First-principles data

Task: estimate the r2SCAN result for tetragonal LaRu2Si2N (space group I4/mmm, No. 139).
Answer: ΔEf -1.03 eV per atom

Task: estimate the PBEsol result for orthorhombic Cs2RbAgF4 (space group Immm, No. 71).
Answer: electron effective mass 0.62 m₀

Q: What does MGGAC give for tetragonal KMg4Bi3 (space group P4/mmm, No. 123)?
A: The electron effective mass is 0.40 m₀.

Q: What does HLE17 give for trigonal Te4AsP3Cl4 (space group P3m1, No. 156)?
A: The electron effective mass is 0.31 m₀.

Q: What does r2SCAN give for HfTi3P2 (space group I4mm)?
A: The V/N is 15.4 Å3/atom.

Task: estimate the PBEsol result for hcp zinc metal (starting from the Cmcm structure).
Answer: bulk resistivity at room temperature 5.5 μΩ-cm
Experimentally, it has a resistivity of 6 μΩ cm (hexagonal, 298 K).

Q: What does PBEsol give for rhombohedral CsIBr6 (space group R-3m, No. 166) (remark: doubtful: two programs disagree under PBEsol)?
A: The εs is 14.8.

Task: estimate the r2SCAN result for TiCu5 (space group Cmmm) (remark: without LO-TO splitting).
Answer: highest phonon wavenumber at q = 0 (without LO–TO splitting) 263 cm^-1